crystal  system  functional  remark  result
aqueous cleavage of the Ge-O bond of Ge(GeH3)2(OH)-OGeH3 (a cluster model of germanium's native oxide) by HF with H3O⁺  extra explicit H2O: 3, etchant: 1 mol/L, preassociated, pathway: direct, no adduct  PBE0-D3(BJ)/SMD//B3LYP-D4  this method missed its lab check; the change with temperature is unreliable; a lower path may exist  decadic logarithm of the Eyring–Polanyi rate per bond in s⁻¹ at 80 °C with the pre-formed etchant complex at 1 mol dm⁻³ 7.9
F⁻-induced Ge–O bond scission in the GeO2 model cluster Ge(OH)3-OGe(OH)3 in water  6 additional explicit water molecules, 1 M etchant, associative mechanism  PBE0-D3(BJ)/SMD//B3LYP-D4  this method missed its lab check; the change with temperature is unreliable  log10 of the Eyring rate constant per bond (s⁻¹) at 80 °C and 1 M etchant 5.9
Si-Si bond of Si(OH)2-Si on an edge of an H-terminated ten-atom silicon cluster (a (100) surface model), oxidized by H2O2 in the presence of NH3 in water  3 more explicit waters, c(etchant) = 1 mol/L, etchant preassembled, oxidation in multiple steps  ωB97M-V/C-PCM//B3LYP-D4  this method missed its lab check; the change with temperature is unreliable  decadic logarithm of the Eyring–Polanyi rate per bond in s⁻¹ at 80 °C with the pre-formed etchant complex at 1 mol dm⁻³ 3.0
the aqueous cleavage of the Ti-N bond of Ti(OH)3-NHTi(OH)3 (a cluster model of the oxidised surface of a nitride of Ti) by H2SO4  3 further explicit waters, etchant at 1 mol/L, its parts already together, a path on which the metal first binds the new group  ωB97M-V/C-PCM//B3LYP-D4  this method missed its lab check; the change with temperature is unreliable; the metal has fewer neighbors than in many solids, so may react far more easily than its film; the metal may hold too few waters; ωB97M-V's barriers on metals are below measured ones; forms with a further bridge, which can be much lower, were left out  decadic logarithm of the Eyring–Polanyi rate per bond in s⁻¹ at 80 °C with the pre-formed etchant complex at 1 mol dm⁻³ 8.7; decadic logarithm of the Eyring–Polanyi rate per bond in s⁻¹ at 160 °C with the pre-formed etchant complex at 1 mol dm⁻³ 9.7
aqueous-phase acidic hydrolysis of the silicon–nitrogen bond by H3O⁺ in silicon nitride modeled as the SiF3-NHSiF3 cluster  3 additional explicit water molecules, 1 M etchant, associative mechanism  LC-ωPBE-D3(BJ)/SMD//B3LYP-D4  this method missed its lab check; the change with temperature is unreliable; probably too high, as the hydronium must stay beside the bond; ωB97M-V's Si-N barriers are far below those from measured etch rates  log10 of the Eyring rate constant per bond (s⁻¹) at 80 °C and 1 M etchant 4.3; log10 of the Eyring rate constant per bond (s⁻¹) at 160 °C and 1 M etchant 3.9
H3O⁺-assisted Si–O bond cleavage by H3PO4 in the low-k organosilicate cluster model Si(CH3)3-OSiH3 in aqueous solution  extra explicit H2O: 3, etchant: 1 mol/L, preassociated, pathway: direct, no adduct  ωB97M-V/SMD//B3LYP-D4  this method missed its lab check  decadic logarithm of the Eyring–Polanyi rate per bond in s⁻¹ at 25 °C with the pre-formed etchant complex at 1 mol dm⁻³ -3.4
Si-Si bond-cleavage reaction of SiH(OH)-SiH2 in the ring SiH(OH)(SiH2)5 with OH⁻ in aqueous medium (a-Si cluster model)  3 additional explicit water molecules, 1 M etchant, associative mechanism  LC-ωPBE-D3(BJ)/SMD//B3LYP-D4  this method missed its lab check; the change with temperature is unreliable  log10 of the Eyring rate constant per bond (s⁻¹) at 80 °C and 1 M etchant 4.2
the aqueous cleavage of the Si-Si bond of Si(SiH3)(OH)2-SiH3 (a cluster model of silicon) by water  4 further explicit waters, in pure water, direct path with no adduct  LC-ωPBE-D3(BJ)/SMD//B3LYP-D4  this method missed its lab check; the change with temperature is unreliable  base-10 logarithm of the per-bond Eyring rate (s⁻¹) in neat water at 80 °C -3.9; base-10 logarithm of the per-bond Eyring rate (s⁻¹) in neat water at 160 °C -2.7
F⁻-induced Ge–O bond scission in the SiGe model cluster GeH2(SiH3)-OH in water  3 additional explicit water molecules, 1 M etchant, associative mechanism  PBE0-D3(BJ)/SMD//B3LYP-D4  this method missed its lab check; the change with temperature is unreliable; rough, as its top isn't a saddle  log10 of the Eyring rate constant per bond (s⁻¹) at 80 °C and 1 M etchant -1.1
aqueous-phase acidic hydrolysis of the silicon–nitrogen bond by H3O⁺ in silicon nitride modeled as the SiF3-NHSiH3 cluster  without additional explicit water molecules, etchant 1 mol L⁻¹, associative route  r2SCAN-D4/SMD//B3LYP-D4  this method missed its lab check; the change with temperature is unreliable; with so few waters the barrier may be far off; ωB97M-V's Si-N barriers are far below those from measured etch rates  log10 of the Eyring rate constant per bond (s⁻¹) at 80 °C and 1 M etchant -0.3; log10 of the Eyring rate constant per bond (s⁻¹) at 160 °C and 1 M etchant 2.3
aqueous SiF3-OSi(OH)3 + H2O2 reaction (Si–O cleaved, etchant O–O bond preserved, SiO2 cluster model)  3 additional explicit water molecules, 1 M etchant, associative mechanism  ωB97M-V/C-PCM//B3LYP-D4  this method missed its lab check; the change with temperature is unreliable  log10 of the Eyring rate constant per bond (s⁻¹) at 80 °C and 1 M etchant 1.4
aqueous cleavage of the Si-H bond of SiH2(NH2)-H (a cluster model of hydrogen-rich nitride or polysilazane) by water  extra explicit H2O: 3, medium: pure water, mechanism: associative  DLPNO-CCSD(T)/CBS//B3LYP-D4 plus ωB97M-V/SMD solvation  this method missed its lab check; the change with temperature is unreliable; probably overstates the barrier, as another protonated group would leave first  base-10 logarithm of the per-bond Eyring rate (s⁻¹) in neat water at 80 °C -3.6; base-10 logarithm of the per-bond Eyring rate (s⁻¹) in neat water at 160 °C -1.4
aqueous-phase Al–O bond scission by HF + H3O⁺ in the Al2O3 model cluster Al(OH)F(H2O)-OAl(OH)2(H2O)  reactants plus 3 explicit H2O, preformed etchant complex conc. 1 M, incoming group attaches to the metal first  PBE0-D3(BJ)/SMD//B3LYP-D4  this method missed its lab check; the change with temperature is unreliable; the metal has fewer neighbors than in many solids, so may react far more easily than its film; the metal may hold too few waters; ωB97M-V's barriers on metals are below measured ones; forms with a further bridge, which can be much lower, were left out  decadic logarithm of the Eyring–Polanyi rate per bond in s⁻¹ at 80 °C with the pre-formed etchant complex at 1 mol dm⁻³ 8.4
aqueous cleavage of the Si-Si bond of Si(OH)3-SiH2CH3 (a cluster model of carbon-doped silicon) by HF  3 additional explicit water molecules, 1 M etchant, associative mechanism  PBE0-D3(BJ)/SMD//B3LYP-D4  this method missed its lab check; the change with temperature is unreliable  log10 of the Eyring rate constant per bond (s⁻¹) at 80 °C and 1 M etchant -3.9
the aqueous cleavage of the Si-H bond of SiH(GeH3)2-H (a cluster model of SiGe) by F⁻ with NH4⁺  3 further explicit waters, etchant at 1 mol/L, its parts already together, associative path  r2SCAN-D4/SMD//B3LYP-D4  this method missed its lab check; the change with temperature is unreliable  decadic logarithm of the Eyring–Polanyi rate per bond in s⁻¹ at 80 °C with the pre-formed etchant complex at 1 mol dm⁻³ -1.3
aqueous cleavage of the Si-O bond of SiF-O at a bridgehead of the cage Si(OSiH2O)3SiH (a cluster model of SiO2) by F⁻  3 additional explicit water molecules, 1 M etchant, associative mechanism  LC-ωPBE-D3(BJ)/SMD//B3LYP-D4  this method missed its lab check; the change with temperature is unreliable  log10 of the Eyring rate constant per bond (s⁻¹) at 80 °C and 1 M etchant 2.1
the aqueous oxidation of the Si-Si bond of SiH-Si at a corner of a ten-atom cage cut from silicon and capped with H, as on a (111) face (a cluster model of silicon) by H2SO5  3 further explicit waters, etchant at 1 mol/L, its parts already together, one-step oxidation  ωB97M-V/C-PCM//B3LYP-D4  this method missed its lab check; the change with temperature is unreliable  decadic logarithm of the Eyring–Polanyi rate per bond in s⁻¹ at 80 °C with the pre-formed etchant complex at 1 mol dm⁻³ -12.5; decadic logarithm of the Eyring–Polanyi rate per bond in s⁻¹ at 130 °C with the pre-formed etchant complex at 1 mol dm⁻³ -10.5
the aqueous cleavage of the Si-O bond of Si(OH)3-OH by acid hydrolysis with H3O⁺  1 further explicit water, etchant at 1 mol/L, associative path  ωB97M-V/C-PCM//B3LYP-D4  this method missed its lab check; the change with temperature is unreliable; with so few waters the barrier may be far off  log10 of the Eyring rate constant per bond (s⁻¹) at 80 °C and 1 M etchant 4.5; log10 of the Eyring rate constant per bond (s⁻¹) at 160 °C and 1 M etchant 4.6
aqueous-phase hydrolysis of the Sn-O linkage by H3O⁺ in the Sn(OH)3-OSn(OH)3 cluster representing SnO2  microsolvated by 3 additional H2O, c(etchant) = 1 mol/L, bond hydrolysis  r2SCAN-D4/SMD//B3LYP-D4  this method missed its lab check; the change with temperature is unreliable; the metal has fewer neighbors than in many solids, so may react far more easily than its film; the metal may hold too few waters; ωB97M-V's barriers on metals are below measured ones; forms with a further bridge, which can be much lower, were left out  log10 of the Eyring rate constant per bond (s⁻¹) at 80 °C and 1 M etchant 6.1; log10 of the Eyring rate constant per bond (s⁻¹) at 160 °C and 1 M etchant 7.2
Si nitride Si-N scission by HF (Si(OH)3-NHSiH3 cluster, aqueous phase)  2 additional explicit water molecules, 1 M etchant, associative mechanism  DLPNO-CCSD(T)/CBS//B3LYP-D4 plus ωB97M-V/SMD solvation  this method missed its lab check; the change with temperature is unreliable; ωB97M-V's Si-N barriers are far below those from measured etch rates  log10 of the Eyring rate constant per bond (s⁻¹) at 80 °C and 1 M etchant 1.6
breaking of the Ge-O bond in a cluster model of GeO, Ge(OH)-OGeOH, on reaction with HF2⁻ in the aqueous phase  3 additional explicit water molecules, 1 M etchant, associative mechanism  ωB97M-V/C-PCM//B3LYP-D4  this method missed its lab check; the change with temperature is unreliable  log10 of the Eyring rate constant per bond (s⁻¹) at 80 °C and 1 M etchant 3.9
the aqueous cleavage of the Si-C bond of SiF3-CH2CH2SiH3 (a cluster model of SiC or SiCO) by HF  3 further explicit waters, etchant at 1 mol/L, associative path  DLPNO-CCSD(T)/CBS//B3LYP-D4 plus ωB97M-V/SMD solvation  this method missed its lab check; the change with temperature is unreliable  log10 of the Eyring rate constant per bond (s⁻¹) at 80 °C and 1 M etchant -10.2
the aqueous cleavage of the Si-Si bond of Si(SiH3)F2-SiH3 (a cluster model of silicon) by HO2⁻ (keeping its O-O bond)  3 further explicit waters, etchant at 1 mol/L, associative path  r2SCAN-D4/SMD//B3LYP-D4  this method missed its lab check; the change with temperature is unreliable; another of the molecules may react from a side branch more easily  log10 of the Eyring rate constant per bond (s⁻¹) at 80 °C and 1 M etchant 4.6
breaking of the Si-O bond in a cluster model of SiO2, Si(OH)2F-OSiH3, on reaction with H3PO4 in the aqueous phase  without additional explicit water molecules, etchant 1 mol L⁻¹, associative route  LC-ωPBE-D3(BJ)/SMD//B3LYP-D4  this method missed its lab check; the change with temperature is unreliable  log10 of the Eyring rate constant per bond (s⁻¹) at 80 °C and 1 M etchant 3.1; log10 of the Eyring rate constant per bond (s⁻¹) at 160 °C and 1 M etchant 3.2
breaking of the Si-O bond in a cluster model of SiO2, SiF3-OSi(OH)3, on reaction with OH⁻ in the aqueous phase  without additional explicit water molecules, etchant 1 mol L⁻¹, associative route  ωB97M-V/C-PCM//B3LYP-D4  this method missed its lab check; the change with temperature is unreliable; with so few waters the barrier may be far off  log10 of the Eyring rate constant per bond (s⁻¹) at 80 °C and 1 M etchant -0.6
breaking of the Ga-P bond in a cluster model of GaP, Ga(OH)2(H2O)-PH2, on reaction with H3PO4 in the aqueous phase  microsolvated by 3 extra waters, 1 mol/L etchant, metal binds the entering ligand first  ωB97M-V/SMD//B3LYP-D4  this method missed its lab check; the metal has fewer neighbors than in many solids, so may react far more easily than its film; the metal may hold too few waters; ωB97M-V's barriers on metals are below measured ones  log10 of the Eyring rate constant per bond (s⁻¹) at 25 °C and 1 M etchant 0.7
HF attack on the Si-O bond of the cluster Si(OH)3-OC(O)CH3 representing deposited SiO2, aqueous phase  3 additional explicit water molecules, 1 M etchant, associative mechanism  PBE0-D3(BJ)/SMD//B3LYP-D4  this method missed its lab check; the change with temperature is unreliable  log10 of the Eyring rate constant per bond (s⁻¹) at 80 °C and 1 M etchant 5.4
the aqueous cleavage of the Si-H bond of Si(SiH3)3-H (a cluster model of silicon) by F⁻  1 further explicit water, etchant at 1 mol/L, associative path  ωB97M-V/C-PCM//B3LYP-D4  this method missed its lab check; the change with temperature is unreliable; with so few waters the barrier may be far off  log10 of the Eyring rate constant per bond (s⁻¹) at 80 °C and 1 M etchant -1.6
aqueous cleavage of the Si-O bond of Si(OSi(OH)3)F2-OSi(OH)3 (a cluster model of SiO2) by HF2⁻  3 additional explicit water molecules, 1 M etchant, associative mechanism  LC-ωPBE-D3(BJ)/SMD//B3LYP-D4  this method missed its lab check; the change with temperature is unreliable  log10 of the Eyring rate constant per bond (s⁻¹) at 80 °C and 1 M etchant 7.6
Si nitride Si-N scission by H3PO4 (Si(NH2)3-NH2 cluster, aqueous phase)  4 additional explicit water molecules, 1 M etchant, associative mechanism  LC-ωPBE-D3(BJ)/SMD//B3LYP-D4  this method missed its lab check; the change with temperature is unreliable; ωB97M-V's Si-N barriers are far below those from measured etch rates  log10 of the Eyring rate constant per bond (s⁻¹) at 80 °C and 1 M etchant 4.6; log10 of the Eyring rate constant per bond (s⁻¹) at 160 °C and 1 M etchant 6.3